| crystal | space group | system | functional | remark | defect formation enthalpy ΔH_f [eV] |
|---|---|---|---|---|---|
| Y3Au7Ga4 | P-1 | neutral Y vacancy (site 1 of 2), 28-atom cell, from the pure elements | hybrid DFT (HSE06) | doubtful: it includes the strain energy of another functional's geometry | 2.97 |